NbAu₂ (P6/mmm), under biaxial strain of -4.5% in the (112̄0) plane, other dimensions fixed by rev-vdW-DF2 => calculated energy gap 0.00 eV
CaCuAuGeS₄ (C2) by DFT (r2SCAN) (remark: doubtful: it relaxed to a cell whose proportions differ from the given one's by over 8%) => atomic volume 22.0 A^3/atom
AlGaIn₆N₆As₂ (Cm) by DFT (r2SCAN) => calculated energy gap 0.00 eV
Mo₂FeB₂ (molybdenum iron boride) (P4/mbm) by DFT (r2SCAN) => density of electronic states g(E) within roughly 0.2 eV on either side of the Fermi level 0.471 states/eV per atom, DOS spin polarization near E_F 7.31 %, maximum local spin moment 2.227 μ_B
ScAuGa (P6̄2m) by SCAN (remark: doubtful: it includes the strain energy of another functional's geometry) => E_form -0.99 eV per atom
Ti₃Sn (Pm3̄m), using the Sc₃Sn cell parameters by PET-OMat-S (machine-learned potential) => bulk elastic modulus 24 GPa
Mg₂CdZn₂Te₅ (I4̄m2) by PET-MAD-S 1.6 (machine-learned potential) => arithmetic mean of the Voigt and Reuss shear moduli 16.99 GPa, E_Hill 44.64 GPa, C11 67.28 GPa, C12 18.89 GPa, C13 32.74 GPa, C33 56.60 GPa
Ba₂PdSe (R3̄m) by DFT-LDA => Debye temperature derived from elastic moduli 178.8 K